Calculated properties

Cd2SSe (space group R-3m), (11-20)-oriented surface, d_slab = 4.0 Å | DFT-r2SCAN | electron affinity 4.21 eV
Si8C5Ge3 (space group P-4), point defect As_C (site 4 of 4), 1 out of 10 | MACE-MPA-0 (machine-learned potential) | substitution energy -0.13 eV
MoSTe, P substituting for S in a sheet, 14.3% P | revPBE (remark: doubtful) | workfunction 4.20 eV
In2Ga2P2SbAs (space group Cm) | PBE+D3(BJ) (remark: doubtful: it includes the strain energy of another functional's geometry) | E_f -0.16 eV per atom
SiSSe, point defect Bi_Se in a sheet, 1 out of 12 | DFT-PBE | calculated largest gap near E_F 0.710 eV | calculated E_gap (HOMO-LUMO) 0.000 eV
Hf3TiC3N (space group R3m), point defect Va_N⁰, vs. pure elements, 32 atoms/cell | DFT-PBE | defect formation energy 3.42 eV
L11 PdPt (space group R-3m) | DFT-PBEsol | unit cell dimension a 2.747 Å | c-axis lattice parameter 13.53 Å | crystal density 17.00 g/cm³ | mean nearest-neighbour (NN) spacing 2.747 Å | shortest nearest-neighbor distance 2.747 Å
W2MoSi6 (space group C222) | MACE-MPA-0+D3(BJ) (machine-learned potential) | volume 13.1 Å³/atom